| Compound | Case | Method | Remark | Result |
|---|---|---|---|---|
| rearranged F-containing amorphous SiO2 after adsorption of 1.4 HF/nm² | surface unit cell of 1.45 nm² | r2SCAN+rVV10 | a rebuilt layer, which a real surface needn't reach; one patch of a glass that a learned potential made | average Bader charge on added H atoms coordinated to 1 O 0.63 e; average H-O distance for added H with 1 bonded O neighbors 0.962 angstrom |
| (-111) surface of monoclinic HfO2, bare at first, after ligand exchange of 0.8 O per nm² at a ratio of 2 Br per O | surface unit cell of 1.31 nm² | r2SCAN+rVV10 | - | average Bader charge on added Br atoms coordinated to 2 Hf -0.67 e; average Br-Hf distance for added Br with 2 bonded Hf neighbors 2.837 angstrom |
| (0001)-oriented α-Al2O3 with 0.7 HCl/nm² adsorbed on a previously adsorbate-free surface | surface unit cell of 1.37 nm² | r2SCAN+rVV10 | - | average Bader charge on added Cl atoms coordinated to 1 Al -0.85 e; average Cl-Al distance for added Cl with 1 bonded Al neighbors 2.121 angstrom |
| initially clean rutile TiO2(110) with 5.2 O atoms per nm² each replaced by 2 Cl atoms | surface unit cell of 1.15 nm² | r2SCAN+rVV10 | a rebuilt layer, which a real surface needn't reach; sensitive to the slab's thickness | average Bader charge on added Cl atoms coordinated to 2 Ti -0.59 e; average Cl-Ti distance for added Cl with 2 bonded Ti neighbors 2.445 angstrom |
| initially clean AlN(10-10) with 4.3 nm⁻² of N replaced, each by 3 Br | surface unit cell of 0.93 nm² | r2SCAN+rVV10 | a rebuilt layer, which a real surface needn't reach | average Bader charge on added Br atoms coordinated to 1 Al -0.78 e; average Br-Al distance for added Br with 1 bonded Al neighbors 2.253 angstrom |
| HBr-covered Ge(100), 3.1 molecules/nm² adsorbed on the clean p(2×2) buckled-dimer reconstruction | surface unit cell of 1.28 nm² | r2SCAN+rVV10 | - | average Bader charge on added Br atoms coordinated to 1 Ge -0.46 e; average Br-Ge distance for added Br with 1 bonded Ge neighbors 2.331 angstrom |
| Al(110) slab, initially bare, with H surface coverage of 6.7 atoms per square nanometre | surface unit cell of 0.90 nm² | r2SCAN+rVV10 | a rebuilt layer, which a real surface needn't reach | average Bader charge on added H atoms coordinated to 2 Al -0.85 e; average H-Al distance for added H with 2 bonded Al neighbors 1.746 angstrom |
| rearranged fluorine-terminated β-Ga2O3(010) slab (terminal and bridging F) after HF adsorption at 0.7 molecules nm⁻² | surface unit cell of 1.37 nm² | r2SCAN+rVV10 | a rebuilt layer, which a real surface needn't reach | average Bader charge on added H atoms coordinated to 1 O 0.66 e; average H-O distance for added H with 1 bonded O neighbors 0.984 angstrom |
| Cl-substituted 4H-SiC(0001):OH (initially one OH per top-layer Si, 1.0 OH nm⁻² replaced) | surface unit cell of 0.98 nm² | r2SCAN+rVV10 | on the hexagonally stacked one of this polytype's two terraces; the starting surface has a lower form | average Bader charge on added Cl atoms coordinated to 1 Si -0.77 e; average Cl-Si distance for added Cl with 1 bonded Si neighbors 2.092 angstrom |
| HCl-covered Si(100), 1.7 molecules/nm² adsorbed on the clean p(2×2) buckled-dimer reconstruction | surface unit cell of 1.18 nm² | r2SCAN+rVV10 | - | average Bader charge on added Cl atoms coordinated to 1 Si -0.78 e; average Cl-Si distance for added Cl with 1 bonded Si neighbors 2.074 angstrom |
| fluorinated monoclinic ZrO2(001), with 7.5 bridging F per nm², after adsorbing 5.6 HF per nm² | surface unit cell of 1.07 nm² | r2SCAN+rVV10 | a rebuilt layer, which a real surface needn't reach | average Bader charge on added H atoms coordinated to 1 O 0.65 e; average H-O distance for added H with 1 bonded O neighbors 0.973 angstrom |
| structurally rearranged NH2- and NH-functionalized amorphous Si3N4 with bromine in place of 2.6 NH2 groups per square nanometer | surface unit cell of 1.16 nm² | r2SCAN+rVV10 | one patch of a glass that a learned potential made | average Bader charge on added Br atoms coordinated to 1 Si -0.73 e; average Br-Si distance for added Br with 1 bonded Si neighbors 2.249 angstrom |